- V2NAs (P63/mmc), Sn substituting for V, 1 in 16: r2SCAN+D3(BJ) near-Fermi-level density of states (DOS, window half-width ≈ 0.4 eV) 0.752 states/eV per atom
- Li4SrAs2 (R-3m), (11-20) surface, 6.6 Å film: r2SCAN meta-GGA electron affinity χ 3.04 eV
- (110) Fe₂Ni₃Cu surface (P4/mmm), 3.5 Å slab: PET-OMat-S (machine-learned potential) γ_surf 2.28 J m⁻²
- CdSnPAs (P1), Bi substituting for P, 1 in 10: CAM-B3LYP theoretical max. energy gap near E_F 2.710 eV, theoretical ε(lowest unoccupied) − ε(highest occupied) 2.710 eV